DFT results

- amorphous In-Ga-Zn oxide (In:Ga:Zn = 3:2:1), Ga atom (bonded to 4 O and 1 H; to 5 O without the defect; 1.87 Å from the defect) at an O vacancy holding two H (charge 0; as two H on metals; the missing O was bonded to 3 In and 1 Ga; nearest metals In at 2.1 Å, Ga at 2.2 Å, In at 2.4 Å, In at 2.4 Å and Ga at 3.7 Å): r2SCAN (remark: not checked against measurements; a learned potential made the glass; with the core hole its sign may differ) initial-state gallium 1s core-electron binding energy minus its mean value in the film without defects -0.16 eV, initial-state contribution to the Ga 1s binding energy shift, referenced to the same atom with no defect present -0.14 eV
- 4H-SiC (P63mc), Cd on Si's site, 4H polytype, hexagonal (h) Si site, charge +1, 3 unpaired electrons, no free-carrier scattering, 1e20 defects/cm³: r²SCAN + T-matrix and Boltzmann transport (remark: this method missed its lab check on dopants that give free carriers; leaves out scattering by the defect's spin or reorientation) avg. phonon-defect scattering rate (ΔM only, f = 2 THz) 0.82 ns⁻¹, avg. phonon-defect scattering rate (ΔM only, f = 3 THz) 6.2 ns⁻¹, avg. phonon-defect scattering rate (ΔM only, f = 4 THz) 40 ns⁻¹, avg. phonon-defect scattering rate (ΔM only, f = 6 THz) 360 ns⁻¹, avg. phonon-defect scattering rate (ΔM only, f = 8 THz) 83 ns⁻¹, avg. phonon-defect scattering rate (ΔM only, f = 12 THz) 64 ns⁻¹